{"formula": "YSc3In2N6", "sg": "P2/m", "xc": "DD-r2SCANH", "theoretical widest DOS gap near the Fermi level E_F [eV]": 1.869, "theoretical HOMO-LUMO gap [eV]": 1.869}
{"formula": "ZnIn2SiO6", "sg": "R-3", "case": "iron at the silicon position (Fe_Si), site fraction 1/4", "xc": "DFT (PBEsol)", "theoretical widest DOS gap near the Fermi level E_F [eV]": 1.034, "theoretical HOMO-LUMO gap [eV]": 0.000}
{"formula": "Sn3PtS6Se2", "sg": "P3m1", "case": "As substituting for Se (next to 3 Pt), 1 in 6", "xc": "HSE06+D3(BJ)", "theoretical widest DOS gap near the Fermi level E_F [eV]": 0.309, "theoretical HOMO-LUMO gap [eV]": 0.000}
{"formula": "SbPbF7", "sg": "P-1", "case": "tin at the lead position (Sn_Pb), site fraction 1/4", "xc": "DD-r2SCANH", "theoretical widest DOS gap near the Fermi level E_F [eV]": 6.343, "theoretical HOMO-LUMO gap [eV]": 6.343}
{"formula": "GaAl6PAs6", "sg": "R3m", "xc": "GW (G0W0@PBE)", "theoretical widest DOS gap near the Fermi level E_F [eV]": 1.953, "theoretical HOMO-LUMO gap [eV]": 1.953}
{"formula": "K3V5O14", "sg": "P31m", "xc": "r2SCAN meta-GGA", "theoretical widest DOS gap near the Fermi level E_F [eV]": 2.443, "theoretical HOMO-LUMO gap [eV]": 2.443}
{"formula": "Cd3Hg3SeTe5", "sg": "P3m1", "case": "zinc at the mercury position (Zn_Hg) (next to 1 Se and 3 Te), 16.7% Zn-doped", "xc": "HSE12s", "theoretical widest DOS gap near the Fermi level E_F [eV]": 0.418, "theoretical HOMO-LUMO gap [eV]": 0.418}
{"formula": "La3CoGaS7", "sg": "P63", "xc": "HSE06 hybrid DFT", "theoretical widest DOS gap near the Fermi level E_F [eV]": 2.059, "theoretical HOMO-LUMO gap [eV]": 2.059, "largest local magnetic moment (spin contribution) [μB]": 2.610}
{"formula": "ordered Zr0.5Ti0.5S2", "sg": "C2/m", "xc": "DD-PBE0", "theoretical widest DOS gap near the Fermi level E_F [eV]": 0.797, "theoretical HOMO-LUMO gap [eV]": 0.797}
{"formula": "CdHg6Te7", "sg": "Cm", "xc": "MN15", "theoretical widest DOS gap near the Fermi level E_F [eV]": 0.949, "theoretical HOMO-LUMO gap [eV]": 0.949}
{"formula": "tetragonal SrHfO3", "sg": "I4/mcm", "case": "sodium at the hafnium position (Na_Hf), site fraction 1/6", "observed": "undoped SrHfO3 (cubic perovskite, Pm-3m): band gap 6.1 eV", "xc": "DFT (PBEsol)", "theoretical widest DOS gap near the Fermi level E_F [eV]": 3.200, "theoretical HOMO-LUMO gap [eV]": 0.000}
{"formula": "K4HClBr2", "sg": "P2/m", "case": "oxygen at the chlorine position (O_Cl), site fraction 1/4", "xc": "HISS", "remark": "doubtful", "theoretical widest DOS gap near the Fermi level E_F [eV]": 3.356}
{"formula": "RaSrNiWO6", "sg": "F-43m", "xc": "DD-RSH-CAM", "remark": "not the ground state", "theoretical widest DOS gap near the Fermi level E_F [eV]": 5.183, "theoretical HOMO-LUMO gap [eV]": 5.183, "largest local magnetic moment (spin contribution) [μB]": 1.869}
{"formula": "GaAl2Sb3", "sg": "P2", "case": "indium at the gallium position (In_Ga), site fraction 1/4", "xc": "HSEsol", "theoretical widest DOS gap near the Fermi level E_F [eV]": 1.180, "theoretical HOMO-LUMO gap [eV]": 1.180}
{"formula": "Rb2CaZnF6", "sg": "Fm-3m", "case": "oxygen at the fluorine position (O_F), site fraction 1/24", "xc": "DD-RSH-CAM", "remark": "doubtful: the run may have ended in a false, metastable or unconverged electronic or spin state", "theoretical widest DOS gap near the Fermi level E_F [eV]": 6.006, "theoretical HOMO-LUMO gap [eV]": 0.000, "largest local magnetic moment (spin contribution) [μB]": 0.985}
{"formula": "CaZrO3", "sg": "R-3", "xc": "WC", "theoretical widest DOS gap near the Fermi level E_F [eV]": 4.790, "theoretical HOMO-LUMO gap [eV]": 4.790}